Simulation summary

Task: estimate the HSEsol result for MgHgO$_{2}$ (magnesium mercury oxide) (R-3m).
Answer: magnetic moment 0.00 μB/atom

Task: estimate the r2SCAN with the coupling to phonons result for intermetallic TiCuGa$_{2}$ (P4/mmm).
Answer: Sommerfeld coefficient γ in r2SCAN, with any correction for spin-orbit coupling 4.36 mJ/(mol K²)

Q: What does r2SCAN+U, with HSE06's ε∞ give for Cr$_{3}$MoO$_{6}$ (chromium molybdenum oxide) (R3)?
A: The highest vibration at Γ, with the longitudinal shift is 713 cm⁻¹.

Task: estimate the r2SCAN, intrinsic part, bands filled at 300 K result for intermetallic Li$_{4}$MgAu (P3m1).
Answer: spin Hall conductivity in r2SCAN 476 ħ/e S/cm and spin Hall conductivity in r2SCAN with the spin along its own flow 155 ħ/e S/cm